Calculated properties

According to PBEsol+DMFT, VSnS3Se in P3m1, trigonal has a largest lasting moment of a d shell in the paramagnet of 0.658 μB, a largest instantaneous moment of a d shell of 1.884 μB and a mass enhancement of the quasiparticles of 1.551.
According to PBEsol+DMFT, ZnNbHf2 in P4/mmm, tetragonal has a largest lasting moment of a d shell in the paramagnet of 0.195 μB, a largest instantaneous moment of a d shell of 1.757 μB and a mass enhancement of the quasiparticles of 1.063.
At the PBEsol+DMFT level, RuLiF6 in P312, trigonal (+3% biaxial strain in the (11-20) plane, other dimensions held) shows a largest lasting moment of a d shell in the paramagnet of 2.606 μB and a largest instantaneous moment of a d shell of 2.834 μB.
According to PBEsol+DMFT, palladium silicide (Pd2Si) in Fm-3m, cubic has a largest lasting moment of a d shell in the paramagnet of 0.025 μB, a largest instantaneous moment of a d shell of 0.755 μB and a mass enhancement of the quasiparticles of 1.021.
According to PBEsol+DMFT, VZrC in P2_1/m, monoclinic has a largest lasting moment of a d shell in the paramagnet of 0.317 μB, a largest instantaneous moment of a d shell of 1.818 μB and a mass enhancement of the quasiparticles of 1.249.
At the PBEsol+DMFT level, AlMo in Cmcm, orthorhombic shows a largest lasting moment of a d shell in the paramagnet of 0.187 μB, a largest instantaneous moment of a d shell of 1.782 μB and a mass enhancement of the quasiparticles of 1.162.
At the PBEsol+DMFT level, CuCl3 in C2/m (remark: not the ground state) shows a largest lasting moment of a d shell in the paramagnet of 0.065 μB, a largest instantaneous moment of a d shell of 0.501 μB and a mass enhancement of the quasiparticles of 1.023.
According to PBEsol+DMFT, CuMn3Ni4 in Fmm2, orthorhombic has a largest lasting moment of a d shell in the paramagnet of 3.503 μB and a largest instantaneous moment of a d shell of 3.667 μB.